DFT results

[LDA] IrRh3 [Pmmm], (110) surface, 6.6 Å film: density of states within about 0.2 eV of the Fermi energy = 1.540 states/eV per atom
[optB88-vdW] TaHfSe₂Te₂ [P2/m], free-standing 2D crystal, 1 layer: density of states within about 0.2 eV of the Fermi energy = 0.469 states/eV per atom
[GGA-PBEsol] Zr-Ti-Ag compound ZrTiAg, slab cut parallel to the (101) plane, about 10 Å thick, with Li for the outermost Ag: density of states within about 0.2 eV of the Fermi energy = 1.217 states/eV per atom, spin polarisation of the electronic states near the Fermi level = 0.77 %, maximum spin magnetic moment on a single atom = 0.406 Bohr magnetons
[GGA-PBEsol] Sr-Cu-Sn compound SrCuSn₂, slab cut parallel to the (001) plane, about 9 Å thick, with Ge for the outermost Sn: density of states within about 0.2 eV of the Fermi energy = 0.505 states/eV per atom
[r²SCAN] Ni₂La₃N₃P₂ (1 0 0) surface [I4/mmm], 7.5 Å film: density of states within about 0.2 eV of the Fermi energy = 0.477 states/eV per atom
[r2SCAN+SOC] Lu-Sn compound LuSn₂, slab cut parallel to the (001) plane, about 8 Å thick: density of states within about 0.2 eV of the Fermi energy = 0.474 states/eV per atom
[GGA-PBEsol] Rh-Pd-Al compound Rh₄PdAl₅ [P4/mmm], (1 1 0)-oriented surface, 4.2 Å film: density of states within about 0.2 eV of the Fermi energy = 0.613 states/eV per atom
[r2SCAN+D3(BJ)] L12 Rh₃Ta: density of states within about 0.2 eV of the Fermi energy = 0.478 states/eV per atom, Fermi-surface average of vF = 5.684 10⁵ m/s